Simulation summary

A 2D sheet of BiSeBr (space group P3m1, No. 156) (4-layer) was studied in LDA (remark: doubtful), where its VBM depth below vacuum equals 5.26 eV.
Within HISS, the (010) surface plane of HgZn₂SSe₂ (space group Cm, No. 8) (t_film = 8.0 Å) is found to have a VBM depth below vacuum of 6.59 eV.
The (111) surface plane of Mg₆Bi₂N (space group Fm3̄m, No. 225) (t_film = 10.4 Å) was studied in PBEsol, where its VBM depth below vacuum equals 3.21 eV.
The (100) surface plane of SrAg₅Se₄ (space group Immm, No. 71) (t_film = 8.4 Å) was studied in PBEsol, where its VBM depth below vacuum equals 4.49 eV.
A sheet of ScBr3 (space group R-3) (2 layers) was studied in LDA, where its VBM depth below vacuum equals 7.53 eV.
A neutral Pt-on-S antisite in a sheet of PtS₂ (36-atom host supercell) was studied in HSE12 (remark: doubtful), where its VBM depth below vacuum equals 6.88 eV.
Within PBEsol, a (10-10) film of LiLaAg2P2 (about 15 Å thick (on the ordered crystal's own axes)) is found to have a VBM depth below vacuum of 4.57 eV.
The (100) surface plane of IrSnSe (space group P2₁/c, No. 14) (t_film = 11.8 Å) was studied in LDA, where its VBM depth below vacuum equals 4.35 eV.
The (100) surface plane of TaNb₂O₆ (space group P4₂/mnm, No. 136) (t_film = 9.8 Å) was studied in PBEsol, where its VBM depth below vacuum equals 5.03 eV.
Within PBEsol+D3, the (001) surface plane of Rb₂CdO₂ (space group Pbcn, No. 60) (t_film = 9.4 Å) is found to have a VBM depth below vacuum of 2.88 eV.
The neutral F vacancy (site 3 of 3) in a sheet of Sn₂HfF₈ (33-atom host supercell) was studied in HISS (remark: doubtful), where its VBM depth below vacuum equals 4.95 eV.
The (010) surface plane of GaAlBAs₃ (space group Cm, No. 8) (t_film = 5.6 Å) was studied in WC, where its VBM depth below vacuum equals 5.09 eV.
Within HSE06, the (001) surface plane of CsI₂Br (space group Pnma, No. 62) (t_film = 14.5 Å) is found to have a VBM depth below vacuum of 6.73 eV.
Within r2SCAN+D3(BJ), a 2D sheet of ordered Hf₀.₆Zr₀.₄S₀.₂Se₁.₈ (space group Cm, No. 8) (2-layer) is found to have a VBM depth below vacuum of 5.94 eV.
The (010) surface of CdSiPAs (space group Cc) (8.1 Å film) was studied in HSE06, where its VBM depth below vacuum equals 5.57 eV.
The (110) surface plane of MgBeSe₂ (space group I4̄2d, No. 122) (t_film = 6.0 Å) was studied in MS1, where its VBM depth below vacuum equals 6.05 eV.
Within TASK, a 2D sheet of GeBi₂Se₄ (space group R3̄m, No. 166) (1-layer) is found to have a VBM depth below vacuum of 5.85 eV.
Within r2SCAN, the (100) surface plane of ordered In₀.₈Al₀.₂P₀.₄Sb₀.₆ (space group C2, No. 5) (t_film = 9.7 Å) is found to have a VBM depth below vacuum of 4.54 eV.
A Cd atom occupying a Tl lattice site in a sheet of CaTlI₃ (substitution level 1/6) was studied in r2SCAN (remark: doubtful), where its VBM depth below vacuum equals 4.82 eV.
The (110) surface plane of HfS (space group I4₁md, No. 109) (t_film = 13.1 Å) was studied in r2SCAN+D3(BJ), where its VBM depth below vacuum equals 2.88 eV.
Within LDA, the (112̄0) surface plane of Cd₂ZnS₂Te (space group P3m1, No. 156) (t_film = 6.2 Å) is found to have a VBM depth below vacuum of 5.64 eV.
Within PBEsol, the (100) surface of Ca2CdSb2 (space group Cmc21) (9.2 Å film) is found to have a VBM depth below vacuum of 4.07 eV.
Within HSE06, a sheet of PtTeCl2 (space group P-1) (4 layers) is found to have a VBM depth below vacuum of 7.47 eV.
The (010) surface plane of ordered GaP₀.₅As₀.₅ (space group P2₁/m, No. 11) (t_film = 17.6 Å) was studied in MS-B86bl, where its VBM depth below vacuum equals 4.83 eV.